Computed values

r2SCAN gives Ho6Ni2Ga in Immm an ε2 at 3 eV excluding the intraband (Drude) term of 12 and an ε2 at 5 eV excluding the intraband (Drude) term of 5.5.
r2SCAN gives Fe2ZnC in R3m an ε2 at 0.5 eV excluding the intraband (Drude) term of 22, an ε2 at 0.75 eV excluding the intraband (Drude) term of 17, an ε2 at 1 eV excluding the intraband (Drude) term of 16, an ε2 at 1.25 eV excluding the intraband (Drude) term of 24, an ε2 at 1.5 eV excluding the intraband (Drude) term of 25 and an ε2 at 2 eV excluding the intraband (Drude) term of 21.
r2SCAN predicts that tetragonal LaZn₄Si₃ in P4/mmm has an ε2 at 0.5 eV excluding the intraband (Drude) term of 21, an ε2 at 0.75 eV excluding the intraband (Drude) term of 19, an ε2 at 1 eV excluding the intraband (Drude) term of 31, an ε2 at 1.25 eV excluding the intraband (Drude) term of 54, an ε2 at 1.5 eV excluding the intraband (Drude) term of 44 and an ε2 at 2 eV excluding the intraband (Drude) term of 23.
r2SCAN gives cubic Ba₂BiMgO₆ in Fm3̄m an ε2 at 0.5 eV excluding the intraband (Drude) term of 9.2, an ε2 at 0.75 eV excluding the intraband (Drude) term of 2.6, an ε2 at 1 eV excluding the intraband (Drude) term of 2.0, an ε2 at 1.25 eV excluding the intraband (Drude) term of 0.85, an ε2 at 1.5 eV excluding the intraband (Drude) term of 0.78 and an ε2 at 2 eV excluding the intraband (Drude) term of 0.10.
r2SCAN gives tetragonal V₂Ga₅ in P4/mbm an ε2 at 0.5 eV excluding the intraband (Drude) term of 24, an ε2 at 0.75 eV excluding the intraband (Drude) term of 28, an ε2 at 1 eV excluding the intraband (Drude) term of 28, an ε2 at 1.25 eV excluding the intraband (Drude) term of 32, an ε2 at 1.5 eV excluding the intraband (Drude) term of 45 and an ε2 at 2 eV excluding the intraband (Drude) term of 28.
r2SCAN predicts that Ca2AgAl in P4/mmm has an ε2 at 3 eV excluding the intraband (Drude) term of 7.4 and an ε2 at 5 eV excluding the intraband (Drude) term of 3.6.
r2SCAN predicts that tetragonal Sr₂NiPt₃Al₄ in P4̄m2 has an ε2 at 0.5 eV excluding the intraband (Drude) term of 84, an ε2 at 0.75 eV excluding the intraband (Drude) term of 50, an ε2 at 1 eV excluding the intraband (Drude) term of 37, an ε2 at 1.25 eV excluding the intraband (Drude) term of 27, an ε2 at 1.5 eV excluding the intraband (Drude) term of 20 and an ε2 at 2 eV excluding the intraband (Drude) term of 16.
r2SCAN gives trigonal Ti₈Al₄CO₃ in P3̄m1 an ε2 at 3 eV excluding the intraband (Drude) term of 12 and an ε2 at 5 eV excluding the intraband (Drude) term of 12.